* low-density amorphous InGaZnO<sub>4</sub> (5.24 g/cm³), Ga atom (neighbours O at 1.83, 1.86, 1.87 and 1.93 Å; nearest metal Zn at 2.96 Å; 3.72 Å from the defect) at an O vacancy (charge +2; the missing O was bonded to 1 In and 2 Ga; nearest metals Ga at 1.9 Å, Ga at 2.0 Å, In at 2.6 Å, In at 3.0 Å and Zn at 3.5 Å): LAK on r2SCAN geometries (remark: such values missed their lab check; a learned potential made the glass) C_Q(⁷¹Ga) 19.3 MHz, electric field gradient asymmetry parameter 0.83
* amorphous-phase Ga<sub>2</sub>O<sub>3</sub>, Ga atom (bonded to 5 O at 1.86 to 2.02 Å), defect-free, melt-quenched sample 1: LAK on r2SCAN geometries (remark: such values missed their lab check; a learned potential made the glass) C_Q(⁷¹Ga) -9.0 MHz
* amorphous phase of In-Ga-Zn-O with 1:3:2 cation stoichiometry, Ga atom (bonded to 4 O at 1.82 to 1.84 Å), defect-free, melt-quenched sample 5: r²SCAN (remark: such values missed their lab check; a learned potential made the glass) C_Q(⁷¹Ga) 6.1 MHz, electric field gradient asymmetry parameter 0.75
* amorphous Ga-Zn oxide (Ga:Zn = 1:1), Ga atom (bonded to 4 O; 3.75 Å from the defect) at an O vacancy holding one H (charge -1; as H on metal; the missing O was bonded to 1 Ga and 3 Zn; nearest metals Ga at 1.5 Å, Zn at 1.7 Å, Zn at 1.8 Å, Zn at 2.0 Å and Ga at 3.3 Å): r²SCAN (remark: such values missed their lab check; a learned potential made the glass; metals trap two of the electrons, and in HSE06 such forms are almost never as stable as charge +1; the sign means little, as η is near 1) C_Q(⁷¹Ga) 20.8 MHz, electric field gradient asymmetry parameter 1